Simulation summary

## CH₃C(CH)NCHCHNC(CH₂)CH₃ adsorbate on the Al/Ni-terminated NiAl(110) facet
rev-vdW-DF2 results
closest C(ads)–Ni(surf) contact: 2.00 Å
closest C(ads)–Al(surf) contact: 2.13 Å
closest N(ads)–Al(surf) contact: 1.88 Å
d_max(C-C) within the adsorbate: 1.50 Å
max. C-N bond length (adsorbate): 1.42 Å

## CH2C(CH2)NC(CH2)N adsorbed on Ni-terminated δ-Ni2Si(100) (axes b < a < c)
rev-vdW-DF2 results
closest C(ads)–Ni(surf) contact: 2.00 Å
closest N(ads)–Si(surf) contact: 1.74 Å
closest N(ads)–Ni(surf) contact: 1.93 Å
d_max(C-C) within the adsorbate: 1.48 Å
max. C-N bond length (adsorbate): 1.36 Å

## SiHOC(CH₃)(CHC(CH₃)(O))(ads) on Ni(111)
rev-vdW-DF2 results
closest C(ads)–Ni(surf) contact: 2.00 Å
closest O(ads)–Ni(surf) contact: 1.98 Å
closest Si(ads)–Ni(surf) contact: 2.20 Å
d_max(C-C) within the adsorbate: 1.51 Å
max. C-O bond length (adsorbate): 1.39 Å
d_O–Si of the adsorbed species: 1.70 Å